First-principles data

NaVF4 in P21/c, (001) surface, 11.0 Å film by PBEsol => highest spin moment of any atom 1.632 μB
CoAgCl3 in Cmc21, freestanding sheet, layer number N = 1 by r2SCAN+rVV10 (remark: not the ground state) => highest spin moment of any atom 2.564 μB
CuIrBa2O6 in I4/m by HSE06 (remark: not the ground state) => highest spin moment of any atom 1.416 μB
stannite-type SnHgCu2Te4, Ni(Sn), 1 of 4 replaced by HSE06 (remark: doubtful) => highest spin moment of any atom 1.256 μB
AlGa5P3As3 in P3m1, Va(As)^× (site 1 of 3), supercell size: 36 atoms by r²SCAN => highest spin moment of any atom 0.112 μB
ScCrO3 in Pnma, (001) surface, 10.0 Å film by HISS (remark: not the ground state) => highest spin moment of any atom 2.583 μB
HoH2O2Cl in P21/m by r²SCAN => highest spin moment of any atom 3.904 μB
X1-gadolinium orthosilicate by optPBE-vdW => highest spin moment of any atom 6.777 μB